Simulation summary

Formula  System  Theory  Remark  Result
reaction MoO(EtCp)* → MoO* + (EtCp)* on Mo(110)  -  optB88-vdW//rev-vdW-DF2  the same calculation in rev-vdW-DF2 missed its lab check; the saddle has no imaginary mode on a rigid slab  activation barrier from the adsorbed reactant 0.88 eV
reaction Ir(Me-amd)(CO)2* → Ir(CH3NC(CH3)NCH2)(CO)2* + H* on Ir(111)  Me-amd: N,N'-dimethylacetamidinate  optB88-vdW//rev-vdW-DF2  the same calculation in rev-vdW-DF2 missed its lab check; the barrier may be too low, as DFT didn't follow the whole path  activation barrier from the adsorbed reactant 0.52 eV; energy of the transition state relative to the gas-phase reactant -2.84 eV
dissociation of adsorbed cyclo[C(CHC)CHCCHCHCH] into cyclo[C(CHC)CCCHCHCH]* and H* on Ru(0001)  -  optB88-vdW//rev-vdW-DF2  the same calculation in rev-vdW-DF2 missed its lab check  activation barrier from the adsorbed reactant 0.78 eV
the reaction CH3Br* → CH3* + Br* on Si-terminated tetragonal MoSi2(112)  -  r2SCAN+rVV10//rev-vdW-DF2  the same calculation in rev-vdW-DF2 missed its lab check  activation barrier from the adsorbed reactant 0.62 eV; energy of the transition state relative to the gas-phase reactant 0.14 eV
the reaction H2O* → OH* + H* on Al-terminated RuAl(100) precovered with 20.5 O per nm²  1.07 nm² cell  rev-vdW-DF2  this method missed its lab check on clean surfaces' barriers; the surface itself rearranges; the layer has a lower arrangement that the search missed; the barrier may be too high, as the path starts above the reactants' lowest state; the layer rearranges into a higher form than its reference, and a lower one may exist; may include a further rebuilding of the surface  activation barrier from the adsorbed reactant 2.16 eV
H transfer from adsorbed CH3 to the Si/Ti-terminated C54-TiSi2(131) surface (unit cell with a < b < c) to give CH2* and H*  -  RPBE//rev-vdW-DF2  -  activation barrier from the adsorbed reactant 0.89 eV
dissociation of adsorbed SiICH3 into adsorbed SiCH3 and an adsorbed I atom on Si-terminated PtSi(011) (axes b < a < c)  -  r2SCAN+rVV10//rev-vdW-DF2  the same calculation in rev-vdW-DF2 missed its lab check  activation barrier from the adsorbed reactant 0.23 eV
cyclo[CCH2CH2CHCHCHCH2CH]* + * → cyclo[CCCH2CH2CHCHCHCH2]* + H* on IrAl(110) (Al/Ir-terminated)  -  optB88-vdW//rev-vdW-DF2  the same calculation in rev-vdW-DF2 missed its lab check  activation barrier from the adsorbed reactant 0.05 eV
splitting of chemisorbed CH3OH into adsorbed CH2OH and a hydrogen adatom on Al-terminated Al3Ti(110)  -  RPBE//rev-vdW-DF2  -  activation barrier from the adsorbed reactant 1.82 eV; energy of the transition state relative to the gas-phase reactant 1.57 eV
reaction iPr-dad* → CH3CH(CH3)NCHCHNC(CH3)CH3* + H* on Al/Co-terminated CoAl(110)  iPr-dad: 1,4-diisopropyl-1,4-diazabutadiene  rev-vdW-DF2  this method missed its lab check  activation barrier from the adsorbed reactant 0.62 eV; energy of the transition state relative to the gas-phase reactant -2.60 eV
CH3CH2CH2CH(a) → CH3CH2CH2C(a) + H(a) on the Rh(111) facet  -  optB88-vdW//rev-vdW-DF2  the same calculation in rev-vdW-DF2 missed its lab check  activation barrier from the adsorbed reactant 0.05 eV
H loss from SiH2* to give SiH* and H* on the Si-terminated (210) facet of HfSi (axis convention b < c < a)  -  rev-vdW-DF2  this method missed its lab check  activation barrier from the adsorbed reactant 0.57 eV
the reaction SiHBr3* → SiBr3* + H* on Si-terminated tetragonal WSi2(112)  -  r2SCAN+rVV10//rev-vdW-DF2  the same calculation in rev-vdW-DF2 missed its lab check  activation barrier from the adsorbed reactant 0.44 eV; energy of the transition state relative to the gas-phase reactant -0.08 eV
H-elimination step SiH2N(C(CH3)(NCH3))(CH3)(ad) → SiHN(C(CH3)(NCH3))(CH3)(ad) + H(ad) on Cu(111)  -  optB88-vdW//rev-vdW-DF2  the same calculation in rev-vdW-DF2 missed its lab check  activation barrier from the adsorbed reactant 0.64 eV
the reaction CCHCHCHC* → CHCHC* + CHC* on Al-terminated Al3Ta(110)  -  RPBE//rev-vdW-DF2  -  activation barrier from the adsorbed reactant 1.76 eV
reaction H2* → 2 H* on Mo/N-terminated β-Mo2N(001)  -  rev-vdW-DF2  this method missed its lab check  activation barrier from the adsorbed reactant 0.18 eV; energy of the transition state relative to the gas-phase reactant -0.39 eV
Al(C2H5)3I(ads) → Al(C2H5)3(ads) + I(ads) on Al-terminated θ-phase CuAl2(001)  -  r2SCAN+rVV10//rev-vdW-DF2  the same calculation in rev-vdW-DF2 missed its lab check; only an estimate, as no saddle converged  activation barrier from the adsorbed reactant 0.55 eV
reaction Me-amd* → CH3NC(CH3)NCH2* + H* on Ru/Si-terminated CsCl-type RuSi(110)  Me-amd: N,N'-dimethylacetamidinate  optB88-vdW//rev-vdW-DF2  the same calculation in rev-vdW-DF2 missed its lab check  activation barrier from the adsorbed reactant 1.13 eV
the reaction Ni(PF3)* → Ni* + PF3* on Ni-terminated δ-Ni2Si(100) (axes b < a < c)  -  RPBE//rev-vdW-DF2  -  activation barrier from the adsorbed reactant 0.79 eV
the reaction Ta((CH3)3CN)(N(CH3)2)(NH)* → Ta((CH3)3CN)(HN(CH3)2)N* on N-terminated ε-TaN(10-11)  -  rev-vdW-DF2  this method missed its lab check  activation barrier from the adsorbed reactant 1.51 eV
reaction Me-amd* → CH3CNCH3* + CH3N* on Al/Sc-terminated Al3Sc(111)  Me-amd: N,N'-dimethylacetamidinate  r2SCAN+rVV10//rev-vdW-DF2  the same calculation in rev-vdW-DF2 missed its lab check  activation barrier from the adsorbed reactant 0.29 eV
the reaction SiH2N(C(CH3)(NCH(CH3)2))(CH(CH3)2)* → SiHN(C(CH3)(NCH(CH3)2))(CH(CH3)2)* + H* on Ni/Si-terminated NiSi(010) (axes b < a < c)  -  RPBE//rev-vdW-DF2  -  activation barrier from the adsorbed reactant 0.51 eV
reaction Rh(Me-amd)(CO)* → Rh(CO)* + Me-amd* on Si-terminated MnP-type RhSi(011) (axes b < a < c)  Me-amd: N,N'-dimethylacetamidinate  r2SCAN+rVV10//rev-vdW-DF2  the same calculation in rev-vdW-DF2 missed its lab check  activation barrier from the adsorbed reactant 0.42 eV
H loss from SiHCl3* to give SiCl3* and H* on the Si-terminated (210) facet of TiSi (axis convention b < c < a)  -  r2SCAN+rVV10//rev-vdW-DF2  the same calculation in rev-vdW-DF2 missed its lab check  activation barrier from the adsorbed reactant 0.03 eV; energy of the transition state relative to the gas-phase reactant -1.36 eV